formula, method, remark, "segregation energy from the Rh lattice interior, most stable bulk site as reference (negative = stable segregation) [eV]"
O diffusion along the Σ11 [11̄0] symmetric tilt boundary with a (113) boundary plane in fcc Rh, r2SCAN meta-GGA, this method missed its lab check, -0.63